DFT results

Formula & Symmetry & System & Method & Remark & Result \\
\hline
Bi$_2$Sb$_2$Se$_3$Te$_3$ & Cm & (010)-oriented surface, film thickness 6.3 Å & PET-OMAD-S+D3(BJ) (machine-learned potential) & - & surface energy γ 0.75 J/m2 \\
Ga$_2$InAs$_3$ & Imm2 & (010)-oriented surface, film thickness 12.2 Å & DFT-PBE & - & valence band maximum below the vacuum level 4.93 eV \\
Al$_5$GeH$_{18}$ & Cm & middle pair & revPBE & doubtful: it includes the strain energy of another functional's geometry & energy change ΔE on forming the pair from isolated defects -0.404 eV \\
NiFe$_3$ & Fm$\bar{3}$m & neutral vacant Fe site (VFe) (next to 4 Fe and 4 Ni), Fe-rich limit, 32-atom supercell & rSCAN & doubtful: it includes the strain energy of another functional's geometry & formation energy 1.57 eV \\